DFT results

B$_{\mathrm{N}}$ in c-boron nitride (charge 0, spin 1, about Cs symmetry, nucleus: B with 3 N at 1.55 to 1.58 Å and 1 B at 1.59 Å, 1.59 Å from the atom with the most spin) was studied in HSE06 (remark: the ground state is unsure; in a test radical the isotropic part was over 25% off the all-electron value), where its smallest-magnitude principal value of the ¹¹B hyperfine tensor equals -1.35 MHz, its intermediate-magnitude principal value of A(¹¹B) equals -8.37 MHz, its largest-magnitude principal value of the ¹¹B hyperfine tensor equals -8.43 MHz and its core polarisation term of the ¹¹B isotropic HFCC equals 0.13 MHz.